Computed values

## stibnite Sb2S3 [Pnma], Sr on Sb's site, on the 4c site with 6 S neighbours at a mean 2.84 Å
r2SCAN+rVV10 results
nearest-neighbour distance dNN of Sr (neighbour: S), charge +1: 2.91 angstrom
Sr displacement from the ideal lattice site, charge state +1: 0.73 angstrom
nearest-neighbour distance dNN of Sr (neighbour: S), charge -1: 2.98 angstrom
Sr displacement from the ideal lattice site, charge state -1: 0.51 angstrom